Simulation summary

Calculations on Cl diffusion along the Σ13 (510)[001] symmetric tilt grain boundary in fcc Cu with PBEsol (remark: the same calculation in r2SCAN missed its lab check) yield a migration energy of the Cl–vacancy pair on Cu sites along [001] of 1.09 eV, a migration energy of the Cl–vacancy pair on Cu sites along [1-50] of 2.51 eV, a migration energy of the Cl interstitial or interstitialcy along [001] of 0.54 eV and a migration energy of the Cl interstitial or interstitialcy along [1-50] of 1.85 eV.